## chalcopyrite copper gallium sulfide, Cu-site Te, 1 out of 8
DFT-r2SCAN results
substitution energy: 3.46 eV

## U2N2Te in I4/mmm, S substituting for N, 1 in 10
DFT (LDA) results
remark: doubtful: it includes the strain energy of another functional's geometry
substitution energy: 2.64 eV

## ZrMo2ReS8 in Pmm2, No. 25, Mo-site Bi (site 2 of 2), 1 out of 4
BEEF-vdW results
average DOS within approximately ±0.4 eV of the Fermi level: 0.415 states/eV per atom

## In2Al in C2/c, Ge substituting for Al, 1 in 8
BLYP results
remark: doubtful: it includes the strain energy of another functional's geometry
substitution energy: 0.35 eV

## TaWCN in P-6m2, No. 187, neutral N vacancy defect, supercell of 32 atoms
DFT-HSE06 results
average DOS within approximately ±0.4 eV of the Fermi level: 0.230 states/eV per atom

## Y3ScO6 in Cmc21
DFT-HSE06 results
computed largest spacing between adjacent energy levels near the Fermi level: 5.435 eV
computed occupied-unoccupied gap: 5.435 eV

## SrIrCuZn in R3m, No. 160
optB88-vdW results
average DOS within approximately ±0.2 eV of the Fermi level: 0.452 states/eV per atom
Fermi-surface average of v_F: 4.761 10⁵ m/s

## Nb5Si3 in Fmmm, Y substituting for Nb (site 3 of 3), 1 in 20
DFT-r2SCAN results
lattice constant a: 9.366 Å
unit-cell parameter b: 9.355 Å
unit-cell edge length c: 11.98 Å
mean distance between the dopant and its 11 nearest neighbours: 2.967 Å
change in average atomic volume: 1.909 %

## CaZn(11-20) surface in R-3m, No. 166, film 10.9 angstroms in thickness
DFT-r2SCAN results
γ_surf: 0.81 J m-2

## Cs2TaOCl5 in I4mm, No. 107, neutral Cl vacancy defect (site 2 of 2), supercell of 36 atoms
DFT-HSE06 results
computed largest spacing between adjacent energy levels near the Fermi level: 3.691 eV
net spin magnetic moment per cell: 1 μB
largest on-site spin moment: 0.669 μB

## Fe4Pt3CuNi in Cm, No. 8
PET-OMat-S (machine-learned potential) results
cell volume per atom: 13.2 Å^3/atom

## Sc3Fe8Ga in Cm, No. 8, Fe-site Os (site 1 of 4), 1 out of 24
DFT-PBEsol results
remark: doubtful: it relaxed to a cell whose proportions differ from the given one's by over 8%
substitution energy: 0.15 eV

## silver copper sulfide (AgCuS) in Pnma, No. 62, (100) slab, film 15.9 angstroms in thickness
sX-LDA results
ionization energy: 4.01 eV

## Ba2RhAuN in P4/mmm, No. 123
PET-OMat-S (machine-learned potential) results
C44: 16.09 GPa
Poisson's ratio (Hill): 0.298
longitudinal wave velocity of the polycrystalline aggregate: 3.536 km s⁻¹
polycrystalline transverse sound velocity: 1.896 km s⁻¹
Θ_D (elastic): 213.5 K

## Ti3Ni3GeSi2 in P-62m, (10-10) surface, 21.0 Å film
DFT-HSE06 results
computed band gap: 0.00 eV

## Lu2Zr2O7(110) surface in C2/m, No. 12, film 10.9 angstroms in thickness
HISS results
remark: doubtful: it includes the strain energy of another functional's geometry
γ_surf: 1.31 J m-2

## thortveitite-type indium disilicate, Si-site W, 1 out of 6
DD-PBE0 results
computed largest spacing between adjacent energy levels near the Fermi level: 3.669 eV
computed occupied-unoccupied gap: 1.542 eV
net spin magnetic moment per cell: 2 μB

## Co3CuAl4 in P2/m, No. 10
DFT-PBEsol results
Θ_D (elastic): 547.0 K

## V6RuPd in Pm-3, neutral Pd-on-Ru antisite, 32-atom cell
DFT-HSE06 results
average DOS within approximately ±0.4 eV of the Fermi level: 0.671 states/eV per atom

## Pd2AsTe, (11-20) surface slab, thickness ≈ 8 Å, Se substituted for the outermost Te
TM results
work function φ: 4.96 eV

## Al2BP2As in I-4m2
r2SCAN+D4+SOC results
enthalpy of formation: -0.34 eV/atom

## PtAu5Cu6 in Immm
HISS results
average DOS within approximately ±0.4 eV of the Fermi level: 0.181 states/eV per atom

## TaWS4 in Pmmn, neutral S vacancy (next to 2 Ta and 1 W), 24-atom cell, from the pure elements
rev-vdW-DF2 results
remark: doubtful: it includes the strain energy of another functional's geometry
E_f: 3.26 eV

## Cs2PdAuO4 in Amm2, No. 38
r2SCAN+D3(BJ) results
cell volume per atom: 23.7 Å^3/atom

## Sr4Po3S in Pm-3m, No. 221
SG4 results
remark: doubtful: it includes the strain energy of another functional's geometry
enthalpy of formation: -1.47 eV/atom

## Pd8AgGa2(110) surface in C2/m, No. 12, film 11.4 angstroms in thickness
r2SCAN-L results
average DOS within approximately ±0.2 eV of the Fermi level: 0.480 states/eV per atom

## In6GaNAs6 in Cm, No. 8
DFT-r2SCAN results
lattice constant a: 7.229 Å
unit-cell parameter b: 4.174 Å
unit-cell edge length c: 23.99 Å

## scandium monotelluride (ScTe) in P4/nmm, No. 129, (110) slab, film 14.1 angstroms in thickness
DFT-r2SCAN results
γ_surf: 0.39 J m-2

## Sc2FeIr5B2 in P4/mbm, No. 127, B-site Ga, 1 out of 8
DFT-PBEsol results
substitution energy: 1.76 eV

## ScPdSi(11-20) surface in P-6m2, No. 187, film 10.6 angstroms in thickness
DFT-HSE06 results
remark: doubtful: it includes the strain energy of another functional's geometry
γ_surf: 1.67 J m-2

## CdHgGeSiP4 in I-4, No. 82
BEEF-vdW results
cell volume per atom: 22.7 Å^3/atom

## VNi6In in P4/mmm, No. 123, neutral In vacancy defect, supercell of 32 atoms
r2SCAN+rVV10 results
average DOS within approximately ±0.4 eV of the Fermi level: 0.860 states/eV per atom